With r2SCAN+rVV10//rev-vdW-DF2, we obtain for H atom transfer from adsorbed CH3NH2 to the Al-terminated RuAl(100) surface, leaving CH2NH2* (remark: the same calculation in rev-vdW-DF2 missed its lab check; the program warned about an electronic state) an activation barrier from the adsorbed reactant of 1.53 eV.
Calculations on the reaction CH3C* → CH3* + C* on Ru(0001) with optB88-vdW//rev-vdW-DF2 (remark: the same calculation in rev-vdW-DF2 missed its lab check; a stray imaginary mode, so a lower structure may lie near) yield an activation barrier from the adsorbed reactant of 1.48 eV.
Calculations on Cl ligand detachment on Al-terminated Al3Ti(110) (Al(CH3CH(CH2)CH3)Cl → Al(CH3CH(CH2)CH3) + Cl, all species adsorbed) with rev-vdW-DF2 (remark: this method missed its lab check; the top lies below the separated reactants or products) yield an activation barrier from the adsorbed reactant of 0.22 eV.
With optB88-vdW//rev-vdW-DF2, we obtain for the reaction Mo(CO)6* → Mo(CO)5* + CO* on Si-terminated tetragonal MoSi2(112) precovered with 2.4 Cl per nm² (1.65 nm² cell) (remark: the same calculation in rev-vdW-DF2 missed its lab check on clean surfaces' barriers) an activation barrier from the adsorbed reactant of 0.85 eV, a reverse activation barrier from the separately adsorbed products of 1.42 eV and an energy of the transition state relative to the gas-phase reactant of 0.14 eV.
Calculations on the reaction Co(EtCp)2* → Co(cyclo[C(CHCH3)CHCHCHCH])(EtCp)* + H* on Al/Co-terminated CoAl(110) precovered with 1.9 CH3CH(CH2)CH3 per nm² (1.6 nm² cell) with RPBE//rev-vdW-DF2 (remark: the program warned about an electronic state; the reactant is unbound in this method, so this means little) yield an activation barrier from the adsorbed reactant of 1.14 eV.
Calculations on Br atom transfer from adsorbed SiBrI2 to the Si-terminated NbSi2(10-12) surface, leaving SiI2* with rev-vdW-DF2 (remark: this method missed its lab check) yield an activation barrier from the adsorbed reactant of 0.27 eV.
Calculations on the reaction Ru(OH)* → RuO* + H* on Ru/Si-terminated CsCl-type RuSi(110) with optB88-vdW//rev-vdW-DF2 (remark: the same calculation in rev-vdW-DF2 missed its lab check) yield an activation barrier from the adsorbed reactant of 1.45 eV.
Calculations on the reaction Mo(N(CH3)2)4(NH)* → Mo(N(CH3)2)3(NH)* + N(CH3)2* on Mo/N-terminated β-Mo2N(001) with optB88-vdW//rev-vdW-DF2 (remark: the same calculation in rev-vdW-DF2 missed its lab check) yield an activation barrier from the adsorbed reactant of 0.28 eV.
With RPBE//rev-vdW-DF2, we obtain for WCl4(ads) → WCl3(ads) + Cl(ads) on the W(110) surface (remark: further bonds break past the saddle) an activation barrier from the adsorbed reactant of 0.07 eV.
Calculations on the reaction Al(hfac)Cl* → AlCl* + hfac* on Al-terminated θ-CuAl2(001) (hfac: hexafluoroacetylacetonate) with RPBE//rev-vdW-DF2 (remark: DFT didn't follow the whole path) yield an activation barrier from the adsorbed reactant of 0.95 eV.
Calculations on the reaction (EtCp)* → cyclo[C(CHCH3)CHCHCHCH]* + H* on Si-terminated CoSi2(111) with optB88-vdW//rev-vdW-DF2 (remark: the same calculation in rev-vdW-DF2 missed its lab check; the barrier may be too low, as DFT didn't follow the whole path) yield an activation barrier from the adsorbed reactant of 0.95 eV.
With rev-vdW-DF2, we obtain for CH2CHCH(ads) → CHCHCH(ads) + H(ads) on the Mo(110) surface (remark: this method missed its lab check) an activation barrier from the adsorbed reactant of 0.39 eV.
Calculations on the reaction Ni(CH2CHCH)(Cp)* → Ni(Cp)* + CH2CHCH* on Ni-terminated δ-Ni2Si(100) (axes b < a < c) with r2SCAN+rVV10//rev-vdW-DF2 (remark: the same calculation in rev-vdW-DF2 missed its lab check) yield an activation barrier from the adsorbed reactant of 0.40 eV.
With r2SCAN+rVV10//rev-vdW-DF2, we obtain for the reaction CNH2* → NH2* + C* on Ni/Si-terminated NiSi(010) (axes b < a < c) (remark: the same calculation in rev-vdW-DF2 missed its lab check) an activation barrier from the adsorbed reactant of 0.92 eV.
Calculations on the reaction SiF2I2* → SiFI2* + F* on Si-terminated PtSi(011) (axes b < a < c) with optB88-vdW//rev-vdW-DF2 (remark: the same calculation in rev-vdW-DF2 missed its lab check; a lower path, on which other bonds change too, may exist; further bonds break past the saddle) yield an activation barrier from the adsorbed reactant of 0.68 eV and an energy of the transition state relative to the gas-phase reactant of 0.07 eV.
With rev-vdW-DF2, we obtain for *AlH3 → *AlH2 + *H on the Al/Sc-terminated Al3Sc(111) facet (remark: this method missed its lab check) an activation barrier from the adsorbed reactant of 0.00 eV and an energy of the transition state relative to the gas-phase reactant of -1.92 eV.
With optB88-vdW//rev-vdW-DF2, we obtain for cyclopentadiene dehydrogenation (C5H6* → C5H5* + H*) on Al/Ir-terminated IrAl(110) (remark: the same calculation in rev-vdW-DF2 missed its lab check) an activation barrier from the adsorbed reactant of 1.08 eV and an energy of the transition state relative to the gas-phase reactant of -0.78 eV.
With RPBE//rev-vdW-DF2, we obtain for the reaction Rh(acac)(CO)2* → Rh(acac)(CO)* + CO* on Rh(111) precovered with 5.7 NH per nm² (1.57 nm² cell, acac: acetylacetonate) an activation barrier from the adsorbed reactant of 0.32 eV, an energy of the transition state relative to the gas-phase reactant of 0.13 eV and an energy of the transition state less that on the clean surface, both relative to the gas of 0.56 eV.
With rev-vdW-DF2, we obtain for the reaction CNH* → CN* + H* on Al/Rh-terminated RhAl(110) (remark: this method missed its lab check) an activation barrier from the adsorbed reactant of 0.94 eV.
Calculations on the surface reaction cyclo[CH(SiH3)CHCHCHCH](ads) → cyclo[CH(SiH2)CHCHCHCH](ads) + H(ads) on ScSi(010) with Sc/Si termination (cell with c < a < b) with optB88-vdW//rev-vdW-DF2 (remark: the same calculation in rev-vdW-DF2 missed its lab check; the program warned about an electronic state) yield an activation barrier from the adsorbed reactant of 0.29 eV and an energy of the transition state relative to the gas-phase reactant of -1.95 eV.
With RPBE//rev-vdW-DF2, we obtain for the surface reaction SiCl2I* → SiClI* + Cl* on the Si-terminated MnP-type RhSi(011) surface (axes b < a < c) (remark: the saddle has no imaginary mode on a rigid slab) an activation barrier from the adsorbed reactant of 0.07 eV.
With optB88-vdW//rev-vdW-DF2, we obtain for the reaction SiCl2N(CH3)2* → SiClN(CH3)2* + Cl* on Si-terminated ZrSi2(021) (axes c < a < b) (remark: the same calculation in rev-vdW-DF2 missed its lab check; the barrier may be too low, as DFT didn't follow the whole path) an activation barrier from the adsorbed reactant of 0.36 eV.
With r2SCAN+rVV10//rev-vdW-DF2, we obtain for dissociation of adsorbed SiIN(CH3)2 into SiN(CH3)2* and I* on Si-terminated C54 TiSi2(111) (remark: the same calculation in rev-vdW-DF2 missed its lab check) an activation barrier from the adsorbed reactant of 0.48 eV.
With optB88-vdW//rev-vdW-DF2, we obtain for SiH3SiH2SiH2* → SiH3SiH2* + SiH2* on Si-terminated IrSi(011) (lattice parameters b < a < c) (remark: the same calculation in rev-vdW-DF2 missed its lab check; an adsorbate has partly split; a lower path, on which other bonds change too, may exist) an activation barrier from the adsorbed reactant of 0.65 eV.